{"formula": "theta-aluminium oxide", "case": "defect pair of a Ga substitutional on Al and an O-site vacancy (GaAl–VO), energetically preferred configuration in each charge state", "xc": "DD-r²SCAN", "remark": "not checked against measurements", "lowest eigenvalue of the elastic dipole tensor in charge state 0 (positive for lattice expansion) [eV]": -6.1, "P_2 (q = 0), elastic dipole tensor eigenvalue with P_1 ≤ P_2 ≤ P_3 (positive for expansion) [eV]": 1.5, "elastic dipole tensor, max. principal value (q = 0, > 0 for expansion) [eV]": 2.8}
{"formula": "monoclinic HfO2", "sg": "P21/c", "case": "S on O's site next to Ta on Hf's site, in its lowest form at each charge", "xc": "r²SCAN", "remark": "the supercell may bias an open shell's anisotropy; not checked against measurements", "algebraically smallest eigenvalue of P_ij, the elastic dipole tensor, in the -1 charge state with E_F at the valence-band edge (positive if the crystal expands) [eV]": -1.2, "second-largest principal value of the elastic dipole tensor P_ij at q = -1 with the Fermi level at the valence band edge (positive sign for expansion) [eV]": 8.4, "maximum eigenvalue of the elastic dipole tensor P_ij for q = -1 and E_F = E_VBM (positive = expansive) [eV]": 20.9}
{"formula": "low quartz (silicon dioxide)", "case": "defect pair of a Mg substitutional on Si and a Mg substitutional on Si (MgSi–MgSi), energetically preferred configuration in each charge state", "xc": "HSE", "remark": "the supercell may bias an open shell's anisotropy; depends on the cell's size; not checked against measurements", "algebraically smallest eigenvalue of P_ij, the elastic dipole tensor, in the -1 charge state with E_F at the valence-band edge (positive if the crystal expands) [eV]": -1.9, "second-largest principal value of the elastic dipole tensor P_ij at q = -1 with the Fermi level at the valence band edge (positive sign for expansion) [eV]": 7.9, "maximum eigenvalue of the elastic dipole tensor P_ij for q = -1 and E_F = E_VBM (positive = expansive) [eV]": 14.7}
{"formula": "wurtzite aluminium nitride", "sg": "No. 186", "case": "defect pair of a Hf substitutional on Al and a Si substitutional on Al (HfAl–SiAl), energetically preferred configuration in each charge state", "xc": "r²SCAN", "remark": "not checked against measurements", "algebraically smallest eigenvalue of P_ij, the elastic dipole tensor, in the +1 charge state with E_F at the valence-band edge (positive if the crystal expands) [eV]": 3.3, "second-largest principal value of the elastic dipole tensor P_ij at q = +1 with the Fermi level at the valence band edge (positive sign for expansion) [eV]": 8.6, "maximum eigenvalue of the elastic dipole tensor P_ij for q = +1 and E_F = E_VBM (positive = expansive) [eV]": 9.9}
{"formula": "HfZrO4", "sg": "Pc", "case": "Mg on Hf's site next to Si on Hf's site, an ordered alloy, in its lowest form at each charge", "xc": "r²SCAN", "remark": "not checked against measurements", "algebraically smallest eigenvalue of P_ij, the elastic dipole tensor, in the -2 charge state with E_F at the valence-band edge (positive if the crystal expands) [eV]": 5.0, "second-largest principal value of the elastic dipole tensor P_ij at q = -2 with the Fermi level at the valence band edge (positive sign for expansion) [eV]": 8.4, "maximum eigenvalue of the elastic dipole tensor P_ij for q = -2 and E_F = E_VBM (positive = expansive) [eV]": 16.9}
{"formula": "hexagonal gallium(III) nitride", "case": "defect pair of a F substitutional on N and a Ga-site vacancy (FN–VGa), energetically preferred configuration in each charge state", "xc": "DD-r²SCAN", "remark": "the spin is unsure; not checked against measurements", "algebraically smallest eigenvalue of P_ij, the elastic dipole tensor, in the +1 charge state with E_F at the valence-band edge (positive if the crystal expands) [eV]": 4.2, "second-largest principal value of the elastic dipole tensor P_ij at q = +1 with the Fermi level at the valence band edge (positive sign for expansion) [eV]": 7.0, "maximum eigenvalue of the elastic dipole tensor P_ij for q = +1 and E_F = E_VBM (positive = expansive) [eV]": 9.9}
{"formula": "bixbyite scandium(III) oxide", "case": "defect pair of a F substitutional on O and a F substitutional on O (FO–FO), energetically preferred configuration in each charge state", "xc": "r²SCAN", "remark": "the supercell may bias an open shell's anisotropy; not checked against measurements", "algebraically smallest eigenvalue of P_ij, the elastic dipole tensor, in the -1 charge state with E_F at the valence-band edge (positive if the crystal expands) [eV]": 6.4, "second-largest principal value of the elastic dipole tensor P_ij at q = -1 with the Fermi level at the valence band edge (positive sign for expansion) [eV]": 7.2, "maximum eigenvalue of the elastic dipole tensor P_ij for q = -1 and E_F = E_VBM (positive = expansive) [eV]": 11.8}
{"formula": "zinc-blende gallium(III) arsenide", "case": "defect pair of a Mg substitutional on Ga and a S substitutional on As (MgGa–SAs), energetically preferred configuration in each charge state", "xc": "r²SCAN", "lowest eigenvalue of the elastic dipole tensor in charge state 0 (positive for lattice expansion) [eV]": 1.0, "P_2 (q = 0), elastic dipole tensor eigenvalue with P_1 ≤ P_2 ≤ P_3 (positive for expansion) [eV]": 1.3, "elastic dipole tensor, max. principal value (q = 0, > 0 for expansion) [eV]": 1.3}
{"formula": "4H-carborundum", "case": "defect pair of a S substitutional on C and the O interstitial (S_C–O_i), energetically preferred configuration in each charge state", "xc": "r²SCAN", "remark": "not checked against measurements", "lowest eigenvalue of the elastic dipole tensor in charge state 0 (positive for lattice expansion) [eV]": 24.0, "P_2 (q = 0), elastic dipole tensor eigenvalue with P_1 ≤ P_2 ≤ P_3 (positive for expansion) [eV]": 25.1, "elastic dipole tensor, max. principal value (q = 0, > 0 for expansion) [eV]": 28.6}
{"formula": "CuAu-type As2GaIn", "case": "defect pair of a Be substitutional on Ga and a Te substitutional on As (BeGa–TeAs), chemically ordered alloy, most stable configuration at every charge state", "xc": "r²SCAN", "remark": "not checked against measurements", "lowest eigenvalue of the elastic dipole tensor in charge state 0 (positive for lattice expansion) [eV]": -1.0, "P_2 (q = 0), elastic dipole tensor eigenvalue with P_1 ≤ P_2 ≤ P_3 (positive for expansion) [eV]": 0.0, "elastic dipole tensor, max. principal value (q = 0, > 0 for expansion) [eV]": 0.8}
{"formula": "ZrSiO4", "sg": "I41/amd", "case": "N on O's site next to a vacancy of O, in its lowest form at each charge", "xc": "r²SCAN", "remark": "the spin is unsure; the pair may not be bound; not checked against measurements", "algebraically smallest eigenvalue of P_ij, the elastic dipole tensor, in the -3 charge state with E_F at the valence-band edge (positive if the crystal expands) [eV]": 5.1, "second-largest principal value of the elastic dipole tensor P_ij at q = -3 with the Fermi level at the valence band edge (positive sign for expansion) [eV]": 7.2, "maximum eigenvalue of the elastic dipole tensor P_ij for q = -3 and E_F = E_VBM (positive = expansive) [eV]": 17.9}
{"formula": "hexagonal germanium oxide", "case": "defect pair of a N substitutional on O and an Y substitutional on Ge (NO–YGe), energetically preferred configuration in each charge state", "xc": "r²SCAN", "remark": "the supercell may bias an open shell's anisotropy; not checked against measurements", "lowest eigenvalue of the elastic dipole tensor in charge state 0 (positive for lattice expansion) [eV]": -0.8, "P_2 (q = 0), elastic dipole tensor eigenvalue with P_1 ≤ P_2 ≤ P_3 (positive for expansion) [eV]": 3.7, "elastic dipole tensor, max. principal value (q = 0, > 0 for expansion) [eV]": 11.0}
{"formula": "beta-gallia", "sg": "No. 12", "case": "defect pair of a C substitutional on O and a Zr substitutional on Ga (CO–ZrGa), energetically preferred configuration in each charge state", "xc": "HSE", "remark": "not checked against measurements", "algebraically smallest eigenvalue of P_ij, the elastic dipole tensor, in the -1 charge state with E_F at the valence-band edge (positive if the crystal expands) [eV]": 17.8, "second-largest principal value of the elastic dipole tensor P_ij at q = -1 with the Fermi level at the valence band edge (positive sign for expansion) [eV]": 19.9, "maximum eigenvalue of the elastic dipole tensor P_ij for q = -1 and E_F = E_VBM (positive = expansive) [eV]": 22.3}
{"formula": "zinc-blende GaP", "sg": "F-43m", "case": "Rh on Ga's site, in its lowest form at each charge", "xc": "r²SCAN", "remark": "the spin is unsure; not checked against measurements", "lowest eigenvalue of the elastic dipole tensor in charge state 0 (positive for lattice expansion) [eV]": -7.9, "P_2 (q = 0), elastic dipole tensor eigenvalue with P_1 ≤ P_2 ≤ P_3 (positive for expansion) [eV]": -7.3, "elastic dipole tensor, max. principal value (q = 0, > 0 for expansion) [eV]": 6.3}
{"formula": "diamond cubic elemental silicon", "sg": "No. 227", "case": "defect pair of substitutional Te and the C interstitial (Te_Si–C_i), energetically preferred configuration in each charge state", "xc": "HSE", "algebraically smallest eigenvalue of P_ij, the elastic dipole tensor, in the +2 charge state with E_F at the valence-band edge (positive if the crystal expands) [eV]": 3.4, "second-largest principal value of the elastic dipole tensor P_ij at q = +2 with the Fermi level at the valence band edge (positive sign for expansion) [eV]": 10.8, "maximum eigenvalue of the elastic dipole tensor P_ij for q = +2 and E_F = E_VBM (positive = expansive) [eV]": 20.4}
{"formula": "bixbyite In2O3", "sg": "Ia-3", "case": "Ti on In's site next to Zn on In's site, in its lowest form at each charge", "xc": "HSE", "remark": "not checked against measurements", "lowest eigenvalue of the elastic dipole tensor in charge state 0 (positive for lattice expansion) [eV]": -14.1, "P_2 (q = 0), elastic dipole tensor eigenvalue with P_1 ≤ P_2 ≤ P_3 (positive for expansion) [eV]": -9.0, "elastic dipole tensor, max. principal value (q = 0, > 0 for expansion) [eV]": -8.8}